DFT results

Within GGA-PBE, Ti3NiSi4 (space group Pm) (-0.75% uniaxial strain along [001]) is found to have a distance from titanium to the furthest atom in its first coordination sphere of 3.338 Å and an average strain perpendicular to the loading direction of 0.272 %.

Within GGA-PBEsol, Pb3ZrTi2O9 (space group #25) (biaxially strained by +1% in the (001) plane) is found to have a distance from titanium to the furthest atom in its first coordination sphere of 2.028 Å and an out-of-plane strain normal to (001) of -1.726 %.

WTi2SnS8 (space group #12) (uniaxial strain ε = +2% along [001]) was studied in GGA-PBE, where its distance from titanium to the furthest atom in its first coordination sphere equals 2.453 Å and its average strain perpendicular to the loading direction equals -0.384 %.

Within GGA-PBE, TiCoPtAl (space group Pmmm) (-2.4% biaxial strain in the (001) plane) is found to have a distance from titanium to the furthest atom in its first coordination sphere of 2.899 Å and an out-of-plane strain normal to (001) of 2.357 %.

TiTaNbCo9 (space group Amm2) was studied in GGA-PBE, where its distance from titanium to the furthest atom in its first coordination sphere equals 2.568 Å.

Within GGA-PBE, orthorhombic barium titanate (uniaxial strain ε = +4.5% along [100]) is found to have a distance from titanium to the furthest atom in its first coordination sphere of 2.175 Å and an average strain perpendicular to the loading direction of -1.715 %.

Zr2Ti2NbN5 (space group #71) (at 4 GPa) was studied in GGA-PBEsol, where its distance from titanium to the furthest atom in its first coordination sphere equals 2.194 Å and its relative volume change equals -1.347 %.

Ti2CSi (space group #25) (biaxially strained by +0.8% in the (001) plane) was studied in GGA-PBEsol, where its distance from titanium to the furthest atom in its first coordination sphere equals 2.209 Å and its out-of-plane strain normal to (001) equals -0.535 %.

TiTaC (space group #74) (biaxially strained by +1.5% in the (001) plane) was studied in GGA-PBEsol, where its distance from titanium to the furthest atom in its first coordination sphere equals 2.137 Å and its out-of-plane strain normal to (001) equals -2.858 %.

ZrTiSi4 (space group F222) (+1% uniaxial strain along [001]) was studied in GGA-PBEsol, where its distance from titanium to the furthest atom in its first coordination sphere equals 2.881 Å and its average strain perpendicular to the loading direction equals -0.141 %.

Gd2TiN3 (space group #71) (biaxially strained by -1% in the (100) plane) was studied in GGA-PBEsol, where its distance from titanium to the furthest atom in its first coordination sphere equals 2.335 Å and its out-of-plane strain normal to (100) equals 0.629 %.

Within GGA-PBEsol, Ti2TaVO8 (space group Pmm2) is found to have a distance from titanium to the furthest atom in its first coordination sphere of 1.985 Å.

TiVSi2 (space group #65) (at 8 GPa) was studied in GGA-PBE, where its distance from titanium to the furthest atom in its first coordination sphere equals 2.825 Å and its relative volume change equals -4.904 %.

CaTi2O5 (space group #59) (at 10 GPa) was studied in GGA-PBE, where its distance from titanium to the furthest atom in its first coordination sphere equals 2.031 Å and its relative volume change equals -14.42 %.

Within GGA-PBEsol, HfTiCSi (space group Pmn21) (-1.2% biaxial strain in the (001) plane) is found to have a distance from titanium to the furthest atom in its first coordination sphere of 2.621 Å and an out-of-plane strain normal to (001) of 0.112 %.

Ti4TaGa4Al (space group #12) (uniaxial strain ε = -2% along [001]) was studied in GGA-PBE, where its distance from titanium to the furthest atom in its first coordination sphere equals 2.874 Å and its average strain perpendicular to the loading direction equals 0.636 %.

TiMoS4 (space group #10) (biaxially strained by +1% in the (001) plane) was studied in PBE+D3(BJ), where its distance from titanium to the furthest atom in its first coordination sphere equals 2.414 Å and its out-of-plane strain normal to (001) equals -0.436 %.

La3TiAl2O9 (space group #65) (biaxially strained by +0.8% in the (001) plane) was studied in r²SCAN, where its distance from titanium to the furthest atom in its first coordination sphere equals 2.007 Å and its out-of-plane strain normal to (001) equals -0.717 %.

Within GGA-PBE, brookite titanium dioxide (space group #61) (biaxially strained by -1.5% in the (001) plane) is found to have a distance from titanium to the furthest atom in its first coordination sphere of 2.094 Å and an out-of-plane strain normal to (001) of 1.516 %.

pseudobrookite ferric titanate (biaxially strained by +3% in the (100) plane) was studied in GGA-PBEsol, where its distance from titanium to the furthest atom in its first coordination sphere equals 2.134 Å and its out-of-plane strain normal to (100) equals -3.014 %.

TiSiN2O (space group Cc) (-1% uniaxial strain along [001]) was studied in GGA-PBEsol, where its distance from titanium to the furthest atom in its first coordination sphere equals 1.921 Å and its average strain perpendicular to the loading direction equals 0.274 %.

Within GGA-PBEsol, ordered SrHf0.5Ti0.5O3 (space group #38) (biaxially strained by -2% in the (001) plane) is found to have a distance from titanium to the furthest atom in its first coordination sphere of 1.885 Å and an out-of-plane strain normal to (001) of 1.635 %.

Ti3WSi8 (space group #38) was studied in GGA-PBE, where its distance from titanium to the furthest atom in its first coordination sphere equals 2.820 Å.

TiNbMo2 (space group Imm2) (+0.8% biaxial strain in the (001) plane) was studied in GGA-PBEsol, where its distance from titanium to the furthest atom in its first coordination sphere equals 3.182 Å and its out-of-plane strain normal to (001) equals -0.867 %.

Within GGA-PBEsol, TiFeO4 (space group #21) (uniaxial strain ε = -0.75% along [110]) is found to have a distance from titanium to the furthest atom in its first coordination sphere of 1.993 Å and an average strain perpendicular to the loading direction of 0.320 %.

Within r²SCAN, ordered Zr0.5Ti0.5O2 (space group #11) (at 6 GPa) (remark: doubtful: the cell's symmetry or starting geometry may have kept it from a lower structure) is found to have a distance from titanium to the furthest atom in its first coordination sphere of 2.163 Å and a relative volume change of -7.525 %.

TiPtSi (space group Pnma) was studied in GGA-PBEsol, where its distance from titanium to the furthest atom in its first coordination sphere equals 3.336 Å.

Within GGA-PBE, TaTi2C3 (space group #71) is found to have a distance from titanium to the furthest atom in its first coordination sphere of 2.200 Å.

TiMoH (space group Cm) (-3% uniaxial strain along [001]) was studied in GGA-PBEsol, where its distance from titanium to the furthest atom in its first coordination sphere equals 1.862 Å and its average strain perpendicular to the loading direction equals 1.550 %.

Within GGA-PBE, C54 titanium disilicide (space group #70) (biaxially strained by -0.8% in the (010) plane) is found to have a distance from titanium to the furthest atom in its first coordination sphere of 2.787 Å and an out-of-plane strain normal to (010) of 0.131 %.

KLaTi2O6 (space group Amm2) was studied in GGA-PBE, where its distance from titanium to the furthest atom in its first coordination sphere equals 2.088 Å.

Within GGA-PBE, ordered TiSi0.625Ge0.375 (space group #8) (at 8 GPa) is found to have a distance from titanium to the furthest atom in its first coordination sphere of 3.245 Å and a relative volume change of -5.388 %.